Computed values

We ran DFT (LDA) on chromium silicon tritelluride (CrSiTe<sub>3</sub>) (R-3) (remark: doubtful: it includes the strain energy of another functional's geometry) and found that its formation energy from the elements is -0.04 eV per atom.